Calculated properties

the reaction Al(C2H5)2(MeCp)* → Al(C2H5)2* + (MeCp)* on Al/Sc-terminated Al3Sc(111) / harmonic transition-state theory on r²SCAN+rVV10//rev-vdW-DF2 (remark: the same calculation in rev-vdW-DF2 missed its lab check on barriers) / log10 of the forward rate constant in s⁻¹ (200 °C): 10.9 / log10 of the forward rate constant in s⁻¹ (300 °C): 11.3 / log10 of the forward rate constant in s⁻¹ (400 °C): 11.5 / log10 of the backward rate constant in s⁻¹ (300 °C, per site at unit coverages): 2.7 / log10 of the reaction probability per collision from the gas (300 °C): 0.0
reaction CCHC* → CHC* + C* on Ru(0001) precovered with 3.9 CN per nm², supercell area of 1.02 nm² / harmonic transition-state theory on rev-vdW-DF2 (remark: this method missed its lab check on clean surfaces' barriers; the layer rearranges into a higher form than its reference, and a lower one may exist) / log10 of the forward rate constant in s⁻¹ (200 °C): 1.9 / log10 of the forward rate constant in s⁻¹ (300 °C): 3.9 / log10 of the forward rate constant in s⁻¹ (400 °C): 5.4